Calculated properties

Hf2ZrSe3Te3 (P3m1), +0.5% biaxial strain in the (0001) plane
functional: PBE+D3(BJ)
density of states within about 0.2 eV of the Fermi level: 0.223 states/eV per atom
energy relative to the unstrained cell: 0.393 meV/atom
mean in-plane stress, positive in tension: 0.529 GPa

ReSnSe2Te2 (Pm), at 4.5 GPa
functional: r²SCAN
density of states within about 0.2 eV of the Fermi level: 0.402 states/eV per atom

trigonal nickel ditelluride (#164), on the lattice of PdTe2
functional: GGA-PBEsol
density of states within about 0.2 eV of the Fermi level: 0.544 states/eV per atom
mean Fermi velocity: 5.255 10⁵ m/s
Drude plasma energy (along c): 4.446 eV
resistivity times mean free path, ρλ (along c): 15.79 10⁻¹⁶ Ω m²

LuAuSn (F-43m), -1.6% uniaxial strain along [001]
functional: PW91
density of states within about 0.2 eV of the Fermi level: 0.077 states/eV per atom

RuNiAl2 (P4/mmm), -1% biaxial strain in the (110) plane
functional: GGA-PBE
density of states within about 0.2 eV of the Fermi level: 0.348 states/eV per atom
mean Fermi velocity: 5.342 10⁵ m/s

cubic arsenic (#221)
functional: DFT-LDA
density of states within about 0.2 eV of the Fermi level: 0.423 states/eV per atom
mean Fermi velocity: 16.00 10⁵ m/s
shear modulus (Hill average): 40.91 GPa
Young's modulus (Hill average): 106.3 GPa
Poisson's ratio (Hill average): 0.299
longitudinal speed of sound in a polycrystal: 4.763 km/s
measured: As (R-3m): Young's modulus 39 GPa

CuGaSeTe, two-dimensional (2D) nanosheet
functional: GGA-PBEsol
density of states within about 0.2 eV of the Fermi level: 0.584 states/eV per atom

monoclinic MoNbSi<sub>6</sub>Ti (#3), -1.2% biaxial strain in the (001) plane
functional: WC
density of states within about 0.2 eV of the Fermi level: 0.341 states/eV per atom
energy relative to the unstrained cell: 6.027 meV/atom
mean in-plane stress, positive in tension: -5.752 GPa